| compound | symmetry | case | method | remark | result |
|---|---|---|---|---|---|
| Ta₂MoCrN₄ | No. 187 | - | PBEsol | - | near-Fermi-level density of states (DOS, window half-width ≈ 0.2 eV) 0.425 states/eV per atom; G_H 222.3 GPa; E_Hill 552.1 GPa; elastic modulus C11 613.2 GPa; elastic modulus C12 196.1 GPa; elastic modulus C13 202.8 GPa |
| MnGa₂Al₆ | No. 189 | [0001] axis strained uniaxially by -2% | HSE06 | - | near-Fermi-level density of states (DOS, window half-width ≈ 0.2 eV) 0.200 states/eV per atom; E_strained − E_unstrained 2.920 meV per atom; uniaxial stress σ (positive in tension) -2.896 GPa |
| PuPt₂Si₂ | No. 129 | - | PBEsol | not the ground state | near-Fermi-level density of states (DOS, window half-width ≈ 0.2 eV) 2.207 states/eV per atom; spin polarization ratio near the Fermi energy 76.67 %; maximum spin magnetic moment on a single atom 4.937 μB |
| Ti₂Sn | No. 194 | sheared by +3.6% between the [11̄00] and [0001] axes | vdW-DF-cx | doubtful: the average over energy may be far from the value at the Fermi level itself, and can even change the other way | near-Fermi-level density of states (DOS, window half-width ≈ 0.2 eV) 0.647 states/eV per atom |
| Ta₃VC₄ | No. 221 | [001] axis strained uniaxially by -0.8% | r2SCAN | - | near-Fermi-level density of states (DOS, window half-width ≈ 0.2 eV) 0.434 states/eV per atom; E_strained − E_unstrained 1.102 meV per atom; uniaxial stress σ (positive in tension) -4.559 GPa |
| BaRhO₃ | No. 194 | - | PBEsol | - | near-Fermi-level density of states (DOS, window half-width ≈ 0.2 eV) 0.555 states/eV per atom |
| Pt7Pb | Fm-3m | - | SCAN | - | near-Fermi-level density of states (DOS, window half-width ≈ 0.2 eV) 1.043 states/eV per atom |
| Ca₂N₂Br | No. 15 | (010)-plane biaxial strain: -1% | r2SCAN | doubtful: the average over energy may be far from the value at the Fermi level itself, and can even change the other way | near-Fermi-level density of states (DOS, window half-width ≈ 0.2 eV) 0.332 states/eV per atom |
| C49 TiSi₂ | - | - | r2SCAN | - | near-Fermi-level density of states (DOS, window half-width ≈ 0.2 eV) 0.245 states/eV per atom |
| ZrTa₃Pt₂Ge₄ | No. 8 | [001] axis strained uniaxially by -1% | HSE12+SOC | - | near-Fermi-level density of states (DOS, window half-width ≈ 0.2 eV) 0.270 states/eV per atom |
| MnFe6 | C2/m | +1% uniaxial strain along [010] | HSE06 | not the ground state; doubtful: it relaxed to a cell whose proportions differ from the given one's by over 8% | near-Fermi-level density of states (DOS, window half-width ≈ 0.2 eV) 0.389 states/eV per atom; spin polarization ratio near the Fermi energy -46.13 %; maximum spin magnetic moment on a single atom 3.978 μB; E_strained − E_unstrained 1.249 meV per atom; uniaxial stress σ (positive in tension) 2.688 GPa |
| ZrWCoSi₂ | No. 119 | +3% (001) biaxial strain, out-of-plane dimension fixed | r2SCAN | - | near-Fermi-level density of states (DOS, window half-width ≈ 0.2 eV) 0.658 states/eV per atom; spin polarization ratio near the Fermi energy -12.76 %; maximum spin magnetic moment on a single atom 1.510 μB |
| TaRuCoGa | F-43m | -2% biaxial strain in the (111) plane | r2SCAN | - | near-Fermi-level density of states (DOS, window half-width ≈ 0.2 eV) 0.331 states/eV per atom; average electron speed at the Fermi level 3.776 10⁵ m/s; spin polarization ratio near the Fermi energy 96.79 %; maximum spin magnetic moment on a single atom 1.111 μB; orbital magnetic moment of the most magnetic element 0.043 μB; E_strained − E_unstrained 15.45 meV per atom |
| HfPt₇ | No. 139 | - | v2-sregTM | - | near-Fermi-level density of states (DOS, window half-width ≈ 0.2 eV) 0.878 states/eV per atom |
| IrPtAg3Al5 | P4mm | - | BEEF-vdW | - | near-Fermi-level density of states (DOS, window half-width ≈ 0.2 eV) 0.297 states/eV per atom |
| Co₄Ni₅Pt | No. 38 | sheared by +3.6% between the [100] and [001] axes | HSE06 | doubtful: the cells may be in different spin or electronic states, so their differences needn't come from the stated change | near-Fermi-level density of states (DOS, window half-width ≈ 0.2 eV) 0.220 states/eV per atom; spin polarization ratio near the Fermi energy -6.89 %; maximum spin magnetic moment on a single atom 2.274 μB |
| Ta₂MoSe₄Te₂ | No. 156 | (0001)-plane biaxial strain: +3% | rVV10 | - | near-Fermi-level density of states (DOS, window half-width ≈ 0.2 eV) 0.756 states/eV per atom; E_strained − E_unstrained 21.77 meV per atom; average of the two in-plane principal stresses (tension taken as positive) 4.377 GPa |
| 1T-TaSe₂ | - | - | r2SCAN+D3(BJ) | - | near-Fermi-level density of states (DOS, window half-width ≈ 0.2 eV) 0.517 states/eV per atom; average electron speed at the Fermi level 5.226 10⁵ m/s |
| CoReSe₄ | No. 65 | - | LDA | - | near-Fermi-level density of states (DOS, window half-width ≈ 0.2 eV) 0.918 states/eV per atom |
| Ta₅Al₂C₃ | No. 166 | in the Ta₅Ga₂C₃ lattice | PBEsol | - | near-Fermi-level density of states (DOS, window half-width ≈ 0.2 eV) 0.235 states/eV per atom |
| CrCo₅ | No. 65 | in the CrRh₅ lattice | PBEsol | - | near-Fermi-level density of states (DOS, window half-width ≈ 0.2 eV) 1.735 states/eV per atom; spin polarization ratio near the Fermi energy -6.75 %; maximum spin magnetic moment on a single atom 1.939 μB |
| AuCu₄In | No. 65 | in the AuAg₄In lattice | r2SCAN | - | near-Fermi-level density of states (DOS, window half-width ≈ 0.2 eV) 0.310 states/eV per atom |
| Mn₂Fe₃Pt₃ | No. 166 | - | r2SCAN | not the ground state | near-Fermi-level density of states (DOS, window half-width ≈ 0.2 eV) 0.596 states/eV per atom; spin polarization ratio near the Fermi energy -46.99 %; maximum spin magnetic moment on a single atom 3.773 μB |
| HfPd₂Cu | No. 59 | - | r2SCAN | - | near-Fermi-level density of states (DOS, window half-width ≈ 0.2 eV) 0.385 states/eV per atom; total-energy difference E − E_I4/mmm 12.67 meV per atom |